Simulation summary

| Formula | Symmetry | Case | Method | Remark | Result |
|---|---|---|---|---|---|
| NbRhNi2 | Pmmn | palladium at the rhodium position (PdRh), 1 in 8 | r2SCAN+rVV10 | - | energy of substitution 0.40 eV |
| Hf2Pt2AlSb | I-42d | (110) surface, 6.6 Å film | HISS+SOC | - | WF 4.21 eV |
| BaNi4O8 | R-3m | tungsten at the nickel position (WNi) (site 1 of 2), 25% W | r2SCAN+rVV10 | - | total magnetic moment per cell 4 μ_B; maximum local spin moment 1.144 μ_B |
| BaLaAuTe3 | Cmcm | manganese at the gold position (MnAu), 1 in 6 | DFT (r2SCAN) | doubtful: the moment doesn't fit the electron count, so bands are partly filled on this k-mesh | total magnetic moment per cell 4.994 μ_B; maximum local spin moment 4.367 μ_B |
| MgLaYAg | P4mm | (110) surface, 5.3 Å film | DFT (r2SCAN) | - | D(E) averaged from about 0.2 eV below to about 0.2 eV above E_F 0.857 states/eV per atom |
| MnPdO4 | - | chlorine at the oxygen position (ClO) (next to 2 Mn and 1 Pd) in a sheet, 1 in 24 | DFT (r2SCAN) | not the ground state | total magnetic moment per cell 17 μ_B; maximum local spin moment 2.698 μ_B |
| Cd7S5Se2 | I-4m2 | neutral selenium self-interstitial (Se_i), 28-atom cell, from the pure elements | DFT (r2SCAN) | - | formation energy E_f 1.73 eV |
| V3WB8 | P6/mmm | - | r2SCAN-L | doubtful: it includes the strain energy of another functional's geometry | E_form -0.54 eV/atom |
| Tl2TeCl2Br4 | C2/m | (001) surface, 12.1 Å film | r2SCAN+rVV10 | - | surface energy 0.16 J/m^2 |
| Ga4Al4ON7 | Cm | far pair | optB88-vdW | doubtful: it includes the strain energy of another functional's geometry | pair association energy (negative favors association) 0.298 eV |
| SrHfP2 | R3m | - | DFT (r2SCAN) | - | lattice parameter along the a axis 3.879 Å; length of lattice vector c 21.17 Å; volumetric mass density 5.925 g/cc; avg. NN distance r_NN 2.751 Å; shortest interatomic distance 2.658 Å |
| Fe3PtNi2 | Cmmm | (100) surface, 7.2 Å film | DFT-PBEsol | - | surface energy 2.66 J/m^2 |